Simulation summary

crystal & space group & functional & magnetic moment [μB/atom] \\
\hline
triclinic Mn$_2$FrO$_4$ & P-1 & r²SCAN+U & 0.00 \\
orthorhombic Ga$_9$Mn$_2$La$_3$ & Immm & DFT (r2SCAN) & 0.00 \\
tetragonal PtEu$_2$BaO$_5$ & P-4b2 & DFT (r2SCAN) & 1.33 \\
rhombohedral AgLa$_6$Te$_8$ & R-3 & r²SCAN+rVV10 & 0.05 \\
monoclinic V$_2$ThO$_6$ & C2/m & r²SCAN+U & 0.22 \\
spinel MnYb$_2$Se$_4$ & - & r²SCAN+rVV10 & 0.55 \\
hexagonal PbHg$_4$Ce & P6/mmm & DFT (r2SCAN) & 0.20 \\
tetragonal Al$_5$Ni$_2$Mn & I4/mmm & DFT (r2SCAN) & 0.34 \\
YZr3Co8 & R3m & DFT (r2SCAN) & 0.63 \\
TlPu3O9 & P-1 & r²SCAN+U & 0.54 \\
trigonal RhAlPtO$_6$ & P-31c & DFT (r2SCAN) & 0.22 \\
RbFeScF6 & C2 & r²SCAN+U & 0.44 \\
rhombohedral Eu$_2$CaTeO$_6$ & R-3 & DFT (r2SCAN) & 1.40 \\
NpHI6 & C2/m & r²SCAN+rVV10 & 0.00 \\
monoclinic Ca$_3$Cu$_3$As$_4$O$_{16}$ & C2 & r²SCAN+U & 0.04 \\
cubic Sn$_2$Ca$_6$ON & Fm-3m & DFT (r2SCAN) & 0.00 \\
CaCe3P4 & Cmmm & DFT (r2SCAN) & 0.25 \\
tetragonal TaYbBa$_2$O$_6$ & I4/m & DFT (r2SCAN) & 0.10 \\
hexagonal Nb$_9$Co$_2$S$_6$ & P-62m & DFT (r2SCAN) & 0.00 \\
tetragonal Au$_8$Pd$_3$Mn$_4$ & P4/mmm & DFT (r2SCAN) & 1.22 \\
monoclinic Ga$_3$MnLa$_3$ & C2/m & DFT (r2SCAN) & 0.00 \\
tetragonal TaCu$_2$Se$_4$ & P-42m & r²SCAN+rVV10 & 0.10 \\
rhombohedral AmRb$_6$O$_6$ & R-3 & DFT (r2SCAN) & 0.23 \\
tetragonal Ru$_2$MnHf$_3$ & P4/mmm & DFT (r2SCAN) & 0.00 \\
rhombohedral Ti$_3$CrS$_8$ & R-3m & r²SCAN+rVV10 & 0.00 \\
monoclinic Zr$_2$MnNa$_2$Te$_6$ & C2/m & r²SCAN+rVV10 & 0.00 \\
monoclinic UTl$_3$Se$_3$ & P2$_1$/m & r²SCAN+rVV10 & 0.41 \\
rhombohedral V$_2$Mn$_3$Ca$_2$Ba$_7$O$_{20}$ & R-3m & r²SCAN+U & 0.00 \\
orthorhombic CrCeS$_3$ & Pnma & DFT (r2SCAN) & 0.10 \\
MnRhPuO6 & C2/c, No. 15 & r²SCAN+U & 0.67 \\
monoclinic TiZnRbCl$_6$ & C2 & r²SCAN+U+rVV10 & 0.00 \\
AgCd2WO6 & C2/m & DFT (r2SCAN) & 0.00 \\